When the recoil ejection of SiHCl2 from the surface of HCl-treated Si(110) (starting termination of one H per top Si, uptake of 1.6 HCl per nm²) (outward momentum normal to the surface imparted to the entire SiHCl2 moiety, attached via 1 Si–Si bond with its Si lying 1.09 Å beneath the topmost atom, 1.25 nm² simulation cell, 0 K) is calculated with DFT-r2SCAN (remark: Bader's method divides the host's own bonds unreliably), the initial Bader charge of the Si recoil atom is 1.86 e and the average Bader charge on the bonded Si neighbours prior to recoil is -0.01 e.